{"compound": "bixbyite indium(III) oxide", "system": "Ba_{In}, site 8a at 0 0 0", "method": "r2SCAN with HSE06 band edges", "unpaired electrons (charge +2)": 1, "unpaired electrons (charge 0)": 1, "unpaired electrons (charge -1)": 0.00}